First-principles data

We ran r²SCAN+rVV10 on a shorted capacitor of polar (Pca21) ZrO2 (001) between Ta-ended TaC(111) electrodes (8 cation planes thick, rock-salt TaC strained to fit the film, abrupt single-domain model, polarization counted from cubic fluorite, at the interface that the polarization points toward) (remark: not checked against measurements) and found that its number of contacts from film O to electrode Ta, normalized by interface area is 10.0 per nm², its shortest O(film)–Ta(electrode) distance is 2.08 angstrom, its avg. contact length, film O to electrode Ta is 2.19 angstrom, its number of contacts from film Zr to electrode Ta, normalized by interface area is 30.0 per nm², its shortest Zr(film)–Ta(electrode) distance is 2.93 angstrom and its avg. contact length, film Zr to electrode Ta is 3.40 angstrom.

When vacancy-mediated migration of cobalt in Ti₂N [P4₂/mnm] (Ti-site species + V_Ti pair, chemical-potential range cut off by elemental precipitation or spontaneous vacancies, stability against other compounds not imposed) is calculated with r2SCAN (remark: this method missed its lab check; diffusion in real samples may be far faster), the Ti-rich activation energy for diffusion via equilibrium vacancies is 5.74 eV and the N-rich activation energy for diffusion via equilibrium vacancies is 3.53 eV.

When the surface reaction CH₃NH₂_ads → CH₂NH₂_ads + H_ads on single-crystal Mo(111) is calculated with RPBE//rev-vdW-DF2, the activation energy from the adsorbed reactant is 0.92 eV and the saddle-point energy with respect to the gaseous reactant is 0.20 eV.

We ran scalar-relativistic CCSD(T) on an isolated pair of neutral Ni and Lu atoms (lowest electronic state found, relative to the separate atoms) (remark: not checked against measurements) and found that its interaction energy ΔE_int at 1.5 Å is 7.147 eV, its interaction energy ΔE_int at 1.6 Å is 2.986 eV, its interaction energy ΔE_int at 1.8 Å is -0.991 eV and its interaction energy ΔE_int at 2 Å is -2.321 eV.

We ran r²SCAN+rVV10 on the reaction [C4H7O]* + HfCp(NMe2)3 → NMe2* + [C4H7O]Hf(C5H5)(NMe2)2* (HfCp(NMe2)3 = (cyclopentadienyl)tris(dimethylamido)hafnium) at a full inhibitor layer of butanal (bound by butanal → C4H7O* + ½ H2; 3.8 per nm²) on clean (0001) facet of Ru (1.57 nm² supercell) (remark: an unconfirmed saddle) and found that its atoms-in-molecules (AIM) charge of the reacting Ru atom at the transition state is 0.13 e, its atoms-in-molecules (AIM) charge of the reacting O atom at the transition state is -1.19 e, its atoms-in-molecules (AIM) charge of the reacting Hf atom at the transition state is 2.36 e and its atoms-in-molecules (AIM) charge of the reacting N atom at the transition state is -1.14 e.

When V_O–2H complex near the interface of a-HfO₂ on a-In₂O₃ (depth in a-In₂O₃ = 0.6 Å, relative to interface 1) is calculated with HISS (remark: one site in one model; one charge is only metastable; the passivant doesn't stay bonded at the defect; includes a wider rearrangement of the stack; the same calculation in HSE06 missed its lab check), the +4/+3 trap level above the valence band edge of amorphous In₂O₃ is 5.87 eV.

When gaseous Ir(C5Me5) (name: (pentamethylcyclopentadienyl)iridium) is calculated with binary-encounter-Bethe (BEB) theory on Hartree-Fock orbitals with an ωB97M-V threshold (remark: not checked against measurements; Hartree-Fock's electronic state may differ from DFT's; a ground state's spin is unsure), the total ionization cross section at an incident electron energy of 50 eV is 28.9 Å², the total ionization cross section at an incident electron energy of 70 eV is 30.3 Å², the total ionization cross section at an incident electron energy of 100 eV is 29.4 Å², the total ionization cross section at an incident electron energy of 200 eV is 23.3 Å², the total ionization cross section at an incident electron energy of 500 eV is 13.6 Å² and the total ionization cross section at an incident electron energy of 1000 eV is 8.27 Å².

We ran HSE06-D3(BJ)//r²SCAN+rVV10 with a ωB97M-V cluster correction on the etch step (*O)3SiF + CF2(g) → (*O)2SiF-CF2-*O (CF2 inserting into the Si-O back bond) on α-cristobalite SiO2(101) with 4.9 F per nm² (1.63 nm² cell) (remark: r2SCAN+rVV10 missed its lab check on barriers) and found that its barrier height ΔE‡ above the adsorbed pre-reaction complex is 0.79 eV, its E(TS) − E(separated reactants) is 0.60 eV, its ΔE‡_rev is 1.03 eV and its overall activation barrier ΔE‡ (largest uphill difference between any state and a subsequent one) is 0.79 eV.

We ran PBEsol on Ti(0001) under 1.5% of biaxial tension and found that its workfunction is 4.42 eV.

When a free-standing 1.3 nm thick (100) film of TiSi [Pnma] (16 atomic layers, both faces Ti-terminated and cut 0.86 Å above the next Si layer, 300 K, current along [010]) is calculated with RPBE on rescaled r²SCAN geometries (remark: not checked against measurements; very sensitive to the Fermi level), the ballistic electrical conductance per unit transverse length is 2.54 G₀/nm, the ballistic conductance normalised to cross-sectional area is 0.149 ×10¹⁵ S/m², the area-normalized ballistic conductance relative to bulk is 0.593 and the conductivity normalised by its bulk value at the same constant τ is 0.308.

We ran B2GP-PLYP-D3(BJ)//ωB97X-D3(BJ) on the gas-phase dissociative ionization e⁻ + AsCl2(OtBu) → AsCl(OtBu) + Cl⁺ + 2 e⁻ (remark: not checked against measurements) and found that its 0 K thermochemical threshold energy is 16.16 eV.

We ran binary-encounter-Bethe (BEB) theory on Hartree-Fock orbitals with an ωB97M-V threshold on gaseous TeH(SiMe3) (name: hydrido(trimethylsilyl)tellurium) (remark: not checked against measurements) and found that its total ionization cross section at an incident electron energy of 10 eV is 0.681 Å², its total ionization cross section at an incident electron energy of 12 eV is 1.74 Å², its total ionization cross section at an incident electron energy of 15 eV is 3.83 Å², its total ionization cross section at an incident electron energy of 20 eV is 8.06 Å², its total ionization cross section at an incident electron energy of 30 eV is 13.5 Å² and its total ionization cross section at an incident electron energy of 50 eV is 17.3 Å².

When substitutional F at a top-layer Ni site of the Ni-terminated δ-Ni₂Si(100) surface (lattice parameters b < a < c, F moves off the lattice site on relaxation) is calculated with r²SCAN+rVV10 on rescaled rev-vdW-DF2 geometries (remark: the same calculation in rev-vdW-DF2 missed its lab check on pure metals; the clean slab may be magnetic), the substitution energy with F referenced to HF(g) − ½ H₂(g) and Ni to ferromagnetic bulk Ni is -0.90 eV.

We ran RPBE//rev-vdW-DF2 on Ir(CH₂CHCH₂)(CO)₃(ads) → Ir(CO)₃(ads) + CH₂CHCH₂(ads) on Ir(111) (remark: it probably has a faster way to split) and found that its saddle-point energy with respect to the gaseous reactant is -0.83 eV.

We ran rev-vdW-DF2 on Al(CH₃CH(CH₂)CH₃)Cl₂ adsorbed on Al/Ni-terminated NiAl(110) and found that its shortest interfacial Al–Ni bond, adsorbate Al to surface Ni is 2.37 angstrom, its shortest Al-Al bond length at the adsorbate/surface interface is 3.09 angstrom, its shortest interfacial Cl–Al bond, adsorbate Cl to surface Al is 2.46 angstrom, its r(Al–C) within the adsorbate is 1.98 angstrom, its r(C–C) within the adsorbate is 1.53 angstrom and its max. Al-Cl bond length (adsorbate) is 2.31 angstrom.

We ran CCSD(T)//ωB97X-D3(BJ) on the electron-impact fragmentation of Rh(C₂H₄)(CO) gas into the anion Rh(CO)⁻ and the cation C₂H₄⁺ (remark: not checked against measurements) and found that its 0 K thermochemical threshold energy is 10.36 eV.